First-principles data

| Crystal | Space group | System | Theory | Remark | Result |
|---|---|---|---|---|---|
| O vacancy with one H inside, in amorphous GaSnO (cation ratio Ga:Sn = 1:1) | - | site-averaged value | HISS | a learned potential made the glass; not checked against measurements | reaction energy per H for filling the vacancy from H2 gas (negative = favorable), charge state 0 when empty and +1 when filled, Fermi level at the CBM 0.04 eV; reaction energy per H for filling the vacancy from H2 gas (negative = favorable), charge state +2 when empty and +1 when filled, Fermi level at the CBM -0.93 eV |
| 4H-SiC | P63mc | Ti on Si's site next to interstitial C, 4H polytype, charge -1, spin 1/2, on the quasi-cubic site of Si, about Cs symmetry, nucleus: Si with 4 C at 1.71 to 1.87 Å, 1.71 Å from the atom with the most spin | DD-PBE0 on HSE06 geometries | the isotropic part lacks core polarization | isotropic hyperfine interaction with the ²⁹Si nucleus 22.3 MHz; anisotropic HF interaction constant b for ²⁹Si (defined by A∥ = a + 2b) 0.58 MHz |
| wurtzite beryllium oxide | - | oxygen vacancy next to a hydrogen interstitial defect, charge -3, atom: Be with 1 H at 1.33 Å, 1 O at 1.80 Å and 4 Be at 1.89 to 2.04 Å, 1.3 Å from the defect | r²SCAN ΔSCF | such values missed their lab check, which had only other elements; functionals differ on Be's initial-state shifts | initial-state contribution to the Be 1s core-level shift relative to the perfect crystal -4.33 eV; final-state term of the Be 1s CLS (referenced to the defect-free bulk) -1.41 eV |
| orthorhombic Hf0.5Zr0.5O2 between W(001) electrodes | - | Hf atom (bonded to 5 O at 2.05 to 2.27 Å and 1 H at 2.22 Å; bonded to the added H; 2.0 Å into the orthorhombic Hf0.5Zr0.5O2 from the electrode's outer plane that the polarization points towards) at interstitial H (1.4 Å outside the electrode's outer plane that the polarization points towards) in a stack | LAK ΔSCF on r²SCAN geometries | atoms' shifts narrowly missed their lab check; one small model of the interface; a final state screened by an electron from the metal, up to 1 eV under the poorly screened one; the oxide's binding energies are probably too high | Hf 4f core-level shift relative to the free HfF4 molecule (solid BE from E_F, molecular BE from E_vac) -9.37 eV |